Relaxed structures from a DFT study of a neutral C atom on As's site in clean AlAs(001)-c(4×4)β

They can include metastable forms and reference structures, such as a clean host or a free molecule. Learned potentials proposed many of the starting structures, and made any amorphous part.

A slab (Al48As61CH12, net moment 1 μB), relaxed in r2SCAN+rVV10 with the first 28 atoms held:
122
Lattice="11.331 0 0 0 11.331 0 0 0 32.5" pbc="T T F"
H 3.426 0.594 6
H 9.092 0.594 6
H 5.072 2.239 6
H 10.737 2.239 6
H 0.594 3.426 6
H 6.259 3.426 6
H 3.426 6.259 6
H 9.092 6.259 6
H 5.072 7.904 6
H 10.737 7.904 6
H 0.594 9.092 6
H 6.259 9.092 6
As 4.249 1.416 6.994
As 9.915 1.416 6.994
As 1.416 4.249 6.994
As 7.082 4.249 6.994
As 4.249 7.082 6.994
As 9.915 7.082 6.994
As 1.416 9.915 6.994
As 7.082 9.915 6.994
Al 0 0 8.41
Al 5.665 0 8.41
Al 2.833 2.833 8.41
Al 8.498 2.833 8.41
Al 0 5.665 8.41
Al 5.665 5.665 8.41
Al 2.833 8.498 8.41
Al 8.498 8.498 8.41
As 1.429 1.387 9.817
As 7.098 1.377 9.823
As 4.21 4.264 9.824
As 9.889 4.259 9.817
As 1.429 7.046 9.82
As 7.091 7.056 9.818
As 4.219 9.928 9.815
As 9.879 9.927 9.822
Al 5.645 2.81 11.214
Al 11.316 2.811 11.223
Al 5.643 8.485 11.221
Al 11.302 8.467 11.214
Al 2.765 5.607 11.287
Al 8.44 5.607 11.26
Al 2.784 11.282 11.263
Al 8.439 11.265 11.287
As 4.224 1.386 12.627
As 9.885 1.392 12.625
As 9.876 7.041 12.625
As 4.222 7.056 12.623
As 1.361 4.197 12.707
As 7.037 4.203 12.661
As 1.373 9.866 12.652
As 7.026 9.861 12.706
Al 11.294 11.302 14.047
Al 5.624 0.002 14.101
Al 2.839 2.791 14.093
Al 8.476 2.794 14.075
Al 5.622 5.643 14.067
Al 11.235 5.62 14.1
Al 8.452 8.404 14.092
Al 2.809 8.462 14.057
As 1.379 7.037 15.438
As 9.87 9.874 15.431
As 1.381 1.378 15.463
As 7.027 1.449 15.501
As 4.283 4.193 15.495
As 9.802 4.233 15.545
As 7.064 6.968 15.53
As 4.215 9.878 15.485
Al 2.807 5.611 16.823
Al 11.268 8.437 16.831
Al 8.465 11.318 16.821
Al 11.278 2.792 16.871
Al 5.639 8.431 16.876
Al 2.816 11.326 16.886
Al 5.868 3.035 17.054
Al 8.199 5.382 17.106
As 4.277 1.479 18.219
C 7.02 4.185 18.226
As 9.834 6.996 18.212
As 9.806 1.416 18.269
As 1.411 4.203 18.259
As 4.253 6.947 18.262
As 1.344 9.876 18.251
As 7.069 9.903 18.251
Al 8.206 3.026 19.352
Al 5.823 5.32 19.359
Al 5.632 0.02 19.617
Al 11.298 5.639 19.618
Al 2.789 8.408 19.602
Al 8.553 8.519 19.627
Al 2.825 2.786 19.693
Al 11.258 11.323 19.677
As 7.037 6.979 20.746
As 9.858 4.12 20.859
As 4.146 9.936 20.947
As 7.079 1.453 20.991
As 1.369 1.382 21.073
As 4.268 4.206 21.105
As 1.38 7.041 21.082
As 9.914 9.909 21.197
Al 8.487 5.637 22.1
Al 5.623 8.407 22.064
Al 11.221 2.794 22.441
Al 8.555 0.2 22.503
Al 5.603 2.68 22.496
Al 2.667 5.516 22.499
Al 2.712 11.231 22.485
Al 0.151 8.548 22.572
As 7.016 9.738 23.574
As 7.14 4.348 23.666
As 9.786 6.975 23.653
As 4.346 7.082 23.65
As 4.237 1.189 23.918
As 1.29 4.104 23.971
As 9.952 1.465 24.069
As 1.454 9.931 24.129
As 10.753 5.215 25.135
As 6.163 6.15 25.087
As 7.98 7.973 25.058
As 3.414 8.837 25.145
As 5.262 10.652 25.092
As 8.895 3.403 25.16

A slab (Al48As61CH12, net moment 1 μB), relaxed in r2SCAN+rVV10 with the first 28 atoms held:
122
Lattice="11.331 0 0 0 11.331 0 0 0 32.5" pbc="T T F"
H 3.426 0.594 6
H 9.092 0.594 6
H 5.072 2.239 6
H 10.737 2.239 6
H 0.594 3.426 6
H 6.259 3.426 6
H 3.426 6.259 6
H 9.092 6.259 6
H 5.072 7.904 6
H 10.737 7.904 6
H 0.594 9.092 6
H 6.259 9.092 6
As 4.249 1.416 6.994
As 9.915 1.416 6.994
As 1.416 4.249 6.994
As 7.082 4.249 6.994
As 4.249 7.082 6.994
As 9.915 7.082 6.994
As 1.416 9.915 6.994
As 7.082 9.915 6.994
Al 0 0 8.41
Al 5.665 0 8.41
Al 2.833 2.833 8.41
Al 8.498 2.833 8.41
Al 0 5.665 8.41
Al 5.665 5.665 8.41
Al 2.833 8.498 8.41
Al 8.498 8.498 8.41
As 1.432 1.386 9.807
As 7.093 1.388 9.807
As 4.219 4.26 9.81
As 9.885 4.26 9.833
As 7.093 7.049 9.806
As 1.429 7.051 9.807
As 4.22 9.925 9.834
As 9.885 9.926 9.806
Al 0.017 2.821 11.233
Al 5.647 2.807 11.221
Al 5.63 8.434 11.233
Al 11.309 8.476 11.204
Al 2.781 5.621 11.272
Al 8.412 5.604 11.283
Al 2.798 11.32 11.286
Al 8.45 11.282 11.255
As 9.892 1.401 12.602
As 9.883 7.045 12.599
As 1.385 9.871 12.636
As 7.027 9.864 12.632
As 4.203 1.457 12.664
As 1.438 4.183 12.696
As 6.971 4.228 12.694
As 4.248 6.984 12.665
Al 0 0.01 14.022
Al 8.452 2.804 14.021
Al 11.307 5.632 14.02
Al 2.817 8.438 14.021
Al 8.431 8.419 14.023
Al 5.621 11.318 14.021
Al 3.05 3.04 14.248
Al 5.383 5.388 14.252
As 1.459 1.452 15.386
As 6.979 1.453 15.417
C 4.214 4.215 15.384
As 9.877 4.221 15.437
As 1.459 6.972 15.416
As 6.979 6.973 15.394
As 4.218 9.88 15.438
As 9.878 9.881 15.378
Al 5.374 3.044 16.532
Al 3.043 5.368 16.535
Al 8.442 0.002 16.76
Al 0 2.795 16.821
Al 8.431 5.64 16.836
Al 0.008 8.445 16.754
Al 5.645 8.432 16.83
Al 2.792 11.326 16.827
As 4.231 1.49 18.133
As 1.492 4.228 18.136
As 6.95 4.164 18.126
As 4.168 6.95 18.121
As 9.888 1.351 18.194
As 9.915 7.074 18.189
As 1.351 9.884 18.199
As 7.073 9.911 18.194
Al 5.634 0.043 19.525
Al 8.416 2.776 19.522
Al 0.045 5.635 19.524
Al 2.778 8.411 19.523
Al 2.793 2.789 19.633
Al 5.551 5.551 19.562
Al 8.557 8.554 19.584
Al 11.297 11.297 19.656
As 7.051 7.049 20.773
As 9.954 4.145 20.857
As 4.146 9.951 20.858
As 7.046 1.389 21.035
As 1.392 7.044 21.035
As 1.383 1.382 21.055
As 4.181 4.181 21.153
As 9.916 9.915 21.172
Al 8.489 5.622 22.062
Al 5.624 8.488 22.062
Al 8.545 0.152 22.526
Al 5.547 2.629 22.52
Al 11.281 2.805 22.46
Al 2.625 5.542 22.523
Al 0.154 8.544 22.525
Al 2.8 11.276 22.459
As 7.118 4.337 23.61
As 9.77 6.985 23.617
As 4.338 7.114 23.609
As 6.989 9.766 23.618
As 4.151 1.276 24.019
As 9.947 1.479 24.038
As 1.285 4.143 24.029
As 1.479 9.943 24.042
As 6.145 6.143 25.031
As 7.963 7.959 25.037
As 8.865 3.401 25.118
As 10.705 5.232 25.119
As 3.403 8.86 25.119
As 5.233 10.698 25.12
